With MACE-MPA-0 (machine-learned potential), we obtain for SnSi2Ge3 in P3m1, trigonal an E_f of 0.08 eV/atom.

With r2SCAN+D3(BJ)-ATM, we obtain for rock salt TaC (remark: doubtful) a DOS near EF (about ±0.4 eV) of 0.289 states/eV per atom.